Calculated properties

Within B3LYP-D4/C-PCM with no outer waters, aqueous [Cu(HPO4)(H2O)4] (square pyramidal, doublet, ligand bound by 1 phosphoryl O, protonated at phosphoryl O; ligand, in any protonation state: phosphate) is found to have a bond length from Cu to the ligand's phosphoryl O of 1.928 Å, a shortest bond length from Cu to water of 2.014 Å and a longest bond length from Cu to water of 2.298 Å.